Calculated properties

formula, case, method, remark, result
"hydroxylated rutile SnO2(110) surface, terminal OH density 4.7 nm⁻² and bridging OH density 4.7 nm⁻²", "reaction Ru(tmm)(CO)3 → Ru(tmm)(CO)2* + CO (Ru(tmm)(CO)3 = tricarbonyl(trimethylenemethane)ruthenium), 1.29 nm² supercell, gas pressure 10 Pa", transition-state theory on rev-vdW-DF2//r2SCAN+rVV10, not checked against measurements; sensitive to the slab's thickness; with estimated vibrations, "Arrhenius activation energy for product desorption into the gas phase at 250 °C 0.15 eV; lg(k_des/s⁻¹) for gaseous product desorption, T = 250 °C 11.7"
amorphous Ta2O5 with 4.7 OH/nm², "reaction [C2H3O2]* + MoCl5 → Cl* + [C2H3O2]MoCl4* at a full inhibitor layer of acetic acid (bound by AcOH + OH* → C2H3O2* + H2O; 3.9 per nm²), 1.27 nm² supercell, gas pressure 10 Pa", transition-state theory on rev-vdW-DF2//r2SCAN+rVV10, "not checked against measurements; from a constrained structure, not a true saddle; in the adsorbed product the ligand only bridges to the surface; one patch of a glass that a learned potential made; other bonds change too; the product can fall back, so it assumes a further step that takes 1 s; the slab has a lower form; with estimated vibrations", "lg(r_net / s⁻¹) per site, competing pathways excluded, T = 250 °C -1.7"